r2SCAN meta-GGA gives sodium tetrafluoroaurate (space group I4/mcm, No. 140) an electron Frohlich coupling of 7.03 and a mean longitudinal polar phonon of 37 meV. r2SCAN meta-GGA predicts that Ag$_{2}$InS$_{4}$Sc (space group I$\bar{4}$, No. 82) has an electron Frohlich coupling of 0.734, an electron polaron binding of 26 meV, an electron polaron mass of 0.45 m_e, a hole Frohlich coupling of 1.74, a hole polaron binding of 62 meV and a hole polaron mass of 3.1 m_e.